First-principles data

| Compound | Space group | System | Theory | Remark | Density of states within about 0.4 eV of the Fermi level [states/eV per atom] |
|---|---|---|---|---|---|
| monoclinic Co₃Ga₄ | C2/m | - | r2SCAN+rVV10 | - | 0.694 |
| AuAg7 | Fm-3m | Pt substituting for Ag (next to 12 Ag), 1 in 28 | HSE06 | - | 0.227 |
| tetragonal ScAu₄Zn₃ | P4/mmm | neutral vacant Sc site, 32 atoms per supercell | PBEsol | - | 0.360 |
| monoclinic TiSiNbGe₃ | C2 | - | r2SCAN | - | 0.321 |
| MgPt7Ge2Bi2 | Fmmm | - | HSE06 | - | 0.406 |
| orthorhombic Nb₂RuPd₅ | Pbam | neutral vacant Ru site, 32 atoms per supercell | r2SCAN+D3(BJ)-ATM | - | 0.703 |
| TiCo6P4 | P-6m2 | C substituting for P (6-fold site), 1 in 12 | vdW-DF2 | - | 0.790 |
| NiAs-type AlAs | P63/mmc | - | OFR2 | - | 0.208 |
| hexagonal PdAg₃ | P6₃/mmc | neutral Pd-on-Ag antisite, 24 atoms per supercell | r2SCAN+SOC | doubtful | 0.299 |
| hexagonal Au₂InSn₃ | P-6m2 | Al substitutional on Sn (site 4 of 4), 1 out of 18 | r2SCAN | doubtful | 0.437 |
| CaCu3S3 | R-3 | Ba substituting for Ca, 1 in 8 | HISS | - | 0.443 |
| rhombohedral PtPd₂Ge₄ | R-3m | Au substitutional on Pt, 1 out of 4 | r2SCAN | - | 0.336 |
| TiRh3 | Pm-3m | Zr substituting for Ti, 25% Zr | HSE06 | - | 0.579 |
| triclinic Y₆P₃TeSe₂ | P-1 | As substitutional on P (site 2 of 2), 1 out of 9 | r2SCAN+SOC | - | 0.320 |
| monoclinic Sc₈As₃Se₄ | C2/m | Al substitutional on As (site 2 of 2), 1 out of 6 | mBEEF | - | 0.463 |
| orthorhombic SrCu₂Al₃ | Cmcm | neutral vacant Al site (7-fold site), 24 atoms per supercell | PBEsol | - | 0.330 |
| 1T-niobium diselenide | P-3m1 | - | BEEF-vdW | - | 0.569 |
| triclinic Pd₈InAl₂ | P-1 | neutral vacant Pd site (next to 3 Al, 1 In and 9 Pd), 33 atoms per supercell | PBEsol | - | 0.412 |
| tetragonal Pt₂CuGa | P4/mmm | neutral vacant Ga site, 32 atoms per supercell | r2SCAN | - | 0.329 |
| cubic Mg₂YAg | F-43m | neutral Y-on-Mg antisite (next to 4 Mg and 4 Y), 32 atoms per supercell | PBEsol | - | 0.549 |
| Sc4InGeC2 | P-6m2 | neutral C vacancy, 32-atom cell | r2SCAN+SOC | - | 0.385 |
| orthorhombic ordered Sr₀.₂₅Ca₀.₇₅Ag | Pmm2 | Zn substitutional on Ag (next to 2 Ag, 6 Ca and 1 Sr), 1 out of 16 | BEEF-vdW | - | 0.583 |
| HfAs | R3m | neutral Hf vacancy (site 1 of 2), 28-atom cell | TM | - | 0.391 |
| hexagonal Zr₆IrSn₂ | P-62m | - | PBEsol | - | 0.991 |